Calculated properties

We ran PBEsol on benitoite-type BaSi4O9 and found that its lowest photon energy hν with α ≥ 10 μm⁻¹ is 6.968 eV, its reflectivity at 589 nm is 7.499 %, its refractive index at a wavelength of 589 nm is 1.754, its imaginary part of the refractive index at 589 nm is 0.000, its refractive index at a wavelength of 193 nm is 2.078 and its imaginary part of the refractive index at 193 nm is 0.079.

We ran PBEsol on Cs2Li2TiSe4 (space group C222) and found that its lowest photon energy hν with α ≥ 10 μm⁻¹ is 2.505 eV, its reflectivity at 589 nm is 21.96 %, its refractive index at a wavelength of 589 nm is 2.763, its imaginary part of the refractive index at 589 nm is 0.028, its refractive index at a wavelength of 193 nm is 1.871 and its imaginary part of the refractive index at 193 nm is 1.471.

We ran PBEsol on AgSrBaSb (space group F-43m, cubic) and found that its lowest photon energy hν with α ≥ 10 μm⁻¹ is 0.474 eV, its reflectivity at 589 nm is 39.16 %, its refractive index at a wavelength of 589 nm is 3.384, its imaginary part of the refractive index at 589 nm is 1.740, its refractive index at a wavelength of 193 nm is 0.933 and its imaginary part of the refractive index at 193 nm is 1.625.

We ran r²SCAN on ordered Sn0.5Si0.5C3 (space group I-4, tetragonal) and found that its lowest photon energy hν with α ≥ 10 μm⁻¹ is 3.913 eV, its reflectivity at 589 nm is 25.00 %, its refractive index at a wavelength of 589 nm is 3.000, its imaginary part of the refractive index at 589 nm is 0.021, its refractive index at a wavelength of 193 nm is 3.351 and its imaginary part of the refractive index at 193 nm is 2.120.

We ran B1WC on Ga5AlN5P (space group P1, triclinic) and found that its lowest photon energy hν with α ≥ 10 μm⁻¹ is 4.386 eV, its reflectivity at 589 nm is 18.50 %, its refractive index at a wavelength of 589 nm is 2.509, its imaginary part of the refractive index at 589 nm is 0.000, its refractive index at a wavelength of 193 nm is 2.897 and its imaginary part of the refractive index at 193 nm is 1.323.

When AgH4WNS4 (space group I-4) is calculated with TASK, the lowest photon energy hν with α ≥ 10 μm⁻¹ is 2.452 eV, the reflectivity at 589 nm is 21.84 %, the refractive index at a wavelength of 589 nm is 2.755, the imaginary part of the refractive index at 589 nm is 0.000, the refractive index at a wavelength of 193 nm is 1.999 and the imaginary part of the refractive index at 193 nm is 1.235.

We ran r2SCAN+D3(BJ) on SbAs5S3Se6 (space group Cm, monoclinic) and found that its lowest photon energy hν with α ≥ 10 μm⁻¹ is 1.270 eV, its reflectivity at 589 nm is 55.32 %, its refractive index at a wavelength of 589 nm is 5.367, its imaginary part of the refractive index at 589 nm is 2.740, its refractive index at a wavelength of 193 nm is 0.783 and its imaginary part of the refractive index at 193 nm is 1.628.

We ran r²SCAN on Al3Ga5C6 (space group Pm) (remark: doubtful: two programs disagree under PBEsol) and found that its lowest photon energy hν with α ≥ 10 μm⁻¹ is 3.062 eV.

When MgNaSO4F (space group C2/c, monoclinic) is calculated with r²SCAN, the lowest photon energy hν with α ≥ 10 μm⁻¹ is 8.679 eV, the reflectivity at 589 nm is 4.485 %, the refractive index at a wavelength of 589 nm is 1.537, the imaginary part of the refractive index at 589 nm is 0.000, the refractive index at a wavelength of 193 nm is 1.667 and the imaginary part of the refractive index at 193 nm is 0.000.

When ZnCd4S5 (space group I-4) is calculated with r²SCAN, the lowest photon energy hν with α ≥ 10 μm⁻¹ is 3.283 eV, the reflectivity at 589 nm is 18.93 %, the refractive index at a wavelength of 589 nm is 2.525, the imaginary part of the refractive index at 589 nm is 0.182, the refractive index at a wavelength of 193 nm is 2.346 and the imaginary part of the refractive index at 193 nm is 1.789.

When ZrMoWO8 (space group Cm) is calculated with OFR2 (remark: doubtful: it relaxed to a cell whose proportions differ from the given one's by over 8%), the lowest photon energy hν with α ≥ 10 μm⁻¹ is 3.426 eV, the reflectivity at 589 nm is 17.30 %, the refractive index at a wavelength of 589 nm is 2.424, the imaginary part of the refractive index at 589 nm is 0.000, the refractive index at a wavelength of 193 nm is 1.986 and the imaginary part of the refractive index at 193 nm is 1.287.

In experiments on ZnSe (F-43m), the refractive index is 2.4 (mean value). When ZnSe (space group C222, orthorhombic) is calculated with HSE06, the lowest photon energy hν with α ≥ 10 μm⁻¹ is 3.562 eV, the reflectivity at 589 nm is 25.82 %, the refractive index at a wavelength of 589 nm is 3.061, the imaginary part of the refractive index at 589 nm is 0.113, the refractive index at a wavelength of 193 nm is 2.287 and the imaginary part of the refractive index at 193 nm is 2.451.

When Sn2Pb3STe4 (space group Imm2) is calculated with PBEsol, the lowest photon energy hν with α ≥ 10 μm⁻¹ is 0.915 eV, the reflectivity at 589 nm is 68.32 %, the refractive index at a wavelength of 589 nm is 4.390, the imaginary part of the refractive index at 589 nm is 5.135, the refractive index at a wavelength of 193 nm is 1.199 and the imaginary part of the refractive index at 193 nm is 1.871.

We ran r²SCAN on Ca3TeC3 (space group P-6m2) and found that its lowest photon energy hν with α ≥ 10 μm⁻¹ is 2.229 eV, its reflectivity at 589 nm is 28.15 %, its refractive index at a wavelength of 589 nm is 3.257, its refractive index at a wavelength of 193 nm is 1.842 and its imaginary part of the refractive index at 193 nm is 1.731.

We ran HSE06+D3 on MgSbSe3 (space group R-3, rhombohedral) and found that its lowest photon energy hν with α ≥ 10 μm⁻¹ is 2.304 eV, its reflectivity at 589 nm is 28.85 %, its refractive index at a wavelength of 589 nm is 3.317, its imaginary part of the refractive index at 589 nm is 0.107, its refractive index at a wavelength of 193 nm is 2.263 and its imaginary part of the refractive index at 193 nm is 1.659.

When Ag2Sc2Sr2TeSe5 (space group Cm, monoclinic) is calculated with r2SCANh, the lowest photon energy hν with α ≥ 10 μm⁻¹ is 2.834 eV, the reflectivity at 589 nm is 25.23 %, the refractive index at a wavelength of 589 nm is 3.017, the imaginary part of the refractive index at 589 nm is 0.078, the refractive index at a wavelength of 193 nm is 2.134 and the imaginary part of the refractive index at 193 nm is 1.606.